First-principles data

- Cu(BF$_{4}$)$_{2}$ in C2/m: r2SCAN+rVV10 E$_{f}$ -2.68 eV atom⁻¹
- Sr3ZnAl3Ge2 in P-62m: DFT (r2SCAN) shortest Al–Ge bond length 2.87 Å, shortest Zn–Al bond length 2.87 Å, shortest Sr–Zn bond length 3.07 Å
- Ca$_{5}$Pd$_{4}$Pt in P4/mmm: DFT (r2SCAN) C$_{abs}$/V of a small sphere in water (400–700 nm) 37 μm²/μm³, C$_{abs}$/V of a small sphere in water (700–1350 nm) 3.7 μm²/μm³
- Ni$_{3}$Rh in I4/mmm: DFT (r2SCAN) mean atomic volume 11.5 Å³ per atom
- SrLaZnIn in F-43m: DFT (r2SCAN) rigidity modulus 23.7 GPa, elastic modulus (E) 59.5 GPa, negative ratio of transverse to axial strain 0.25, ρ$_{calc}$ 5.58 g/cm3, bulk modulus 40.1 GPa, universal anisotropy index (5G_V/G$_{R}$ + K$_{V}$/K$_{R}$ − 6) 0.31
- Ca$_{2}$(Cl$_{2}$)(SO$_{4}$)$_{2}$ in C2/m: hybrid DFT (HSE06) calculated E$_{g}$ 3.89 eV
- K$_{3}$YPu$_{2}$O$_{9}$ in C2: r2SCAN+U calculated minimum direct band gap 1.36 eV, calculated E$_{g}$ (with SOC) 1.17 eV
- C$_{9}$H$_{13}$FN$_{6}$O$_{3}$ in P-1: r2SCAN+rVV10 single-crystal elastic constant C44 20.4 GPa, single-crystal elastic constant C55 7.1 GPa, single-crystal elastic constant C66 15.6 GPa, single-crystal elastic constant C14 -2.9 GPa, single-crystal elastic constant C15 -3.4 GPa, single-crystal elastic constant C16 12.3 GPa
- NdSeCl in Pnma: r2SCAN+rVV10 ΔE(VB1–VB2) 0.00 eV
- C$_{12}$H$_{16}$Br$_{2}$CuN$_{4}$O$_{2}$ in P-1: r2SCAN+rVV10 magnitude of e²qQ/h at the O site 10.1 MHz, highest O NQR frequency 2.86 MHz, zz component of the Br electric-field-gradient tensor in its principal axis system 26.6 ×10²¹ V/m², EFG asymmetry (Br) 0.39, magnitude of e²qQ/h at the Br site 199 MHz, highest Br NQR frequency 102 MHz
- ordered CdTe$_{0.25}$S$_{0.75}$ in R3m: r2SCAN+rVV10 ΔE(VB1–VB2) 0.00 eV
- Cu$_{2}$NpRuO$_{8}$ in Cmmm: r2SCAN+U average partial charge on copper by Bader partitioning 1.33 e, average partial charge on neptunium by Bader partitioning 2.83 e, average partial charge on ruthenium by Bader partitioning 2.20 e, average partial charge on oxygen by Bader partitioning -0.96 e